At the RPBE level, Cu2Te in No. 141 shows a computed energy gap of 0.00 eV. In experiments on Cu2Te (phase not stated), the optical gap is 1.08 eV.